Calculated properties

When monoclinic PbSn4HgSe6 [#10] (under biaxial strain of +3% in the (010) plane) is calculated with DFT-PBEsol, the V/N is 26.9 Å3/atom.